DFT results

Task: estimate the r2SCAN meta-GGA result for LiTmSn in P63mc.
Answer: formation energy -0.72 eV/atom

Task: estimate the r2SCAN+rVV10 result for C₈H₇BaNO₅ in P1̄, #2.
Answer: formation energy -0.80 eV/atom

Q: What does r2SCAN meta-GGA give for Ni₂Rh₇Y₃ in R3̄m, #166?
A: The formation energy is -0.58 eV/atom.

Q: What does r2SCAN+rVV10 give for La3CoSb in Pm-3m?
A: The formation energy is -0.57 eV/atom.

Q: What does r2SCAN meta-GGA give for ordered Mg₀.₅Zn₀.₅Ag in I4̄m2, #119?
A: The formation energy is -0.12 eV/atom.

Task: estimate the r2SCAN meta-GGA result for CuPtTi₂ in P2₁/m, #11.
Answer: formation energy -0.58 eV/atom

Q: What does r2SCAN meta-GGA give for CaGeRa in P4/nmm, #129?
A: The formation energy is -0.65 eV/atom.

Q: What does r2SCAN meta-GGA give for BaCl₂EuF₂ in P4mm, #99?
A: The formation energy is -3.55 eV/atom.